Simulation summary

transition-state theory on r2SCAN+rVV10 gives TiI4 adsorbed on a full inhibitor layer of butanethiol (bound by BuSH → C4H9S* + ½ H2; 5.7 per nm²), less one molecule per cell, on clean ruthenium (0001) surface (slab cell with a surface area of 1.57 nm²) (remark: not checked against measurements; the adsorbed precursor is ionized, so this holds only at about one per cell; with estimated vibrations) an Arrhenius desorption activation energy of the intact molecule at 400 °C of 1.04 eV, a log10(A$_{des}$ / s⁻¹) for molecular desorption at 400 °C of 17.4, a log10 of the rate constant for non-dissociative desorption in s⁻¹ at 250 °C of 7.3, a log10 of the rate constant for non-dissociative desorption in s⁻¹ at 400 °C of 9.6 and a log10 of the rate constant for non-dissociative desorption in s⁻¹ at 550 °C of 11.0.